Simulation summary

Q: What does HSE06 give for W on Hf's site near the interface of amorphous HfO2 on amorphous SiO2 (0.3 Å into the amorphous HfO2 from interface 2, at a site bonded to 7 O) (remark: one site in one model; not converged with the cell's size; this method missed its lab check; includes rebonding)?
A: The vertical defect level above the valence band edge of amorphous HfO2, charge state +2 to +1 is 4.51 eV, the structural relaxation energy after vertical charging, q = +2 to q = +1 is 1.95 eV, the vertical defect level above the valence band edge of amorphous HfO2, charge state +1 to +2 is 1.05 eV, the structural relaxation energy after vertical charging, q = +1 to q = +2 is 1.52 eV and the configuration coordinate displacement ΔQ for the +2/+1 transition is 20.5 amu^½ Å.

Q: What does HSE06 give for interstitial O atom in the vicinity of the a-HfO2/a-Al2O3 interface (0.9 Å into the amorphous HfO2 from interface 1, bonded to 1 Hf + 1 O at charge +2, bonded to 2 Al + 1 Hf at charge -2) (remark: one site in one model; includes a wider rearrangement of the stack; not converged with the cell's size; this method missed its lab check; includes rebonding)?
A: The vertical defect level above the valence band edge of amorphous HfO2, charge state +1 to 0 is 3.54 eV, the structural relaxation energy after vertical charging, q = +1 to q = 0 is 1.90 eV, the vertical defect level above the valence band edge of amorphous HfO2, charge state 0 to +1 is -0.01 eV, the structural relaxation energy after vertical charging, q = 0 to q = +1 is 1.65 eV and the configuration coordinate displacement ΔQ for the +1/0 transition is 4.7 amu^½ Å.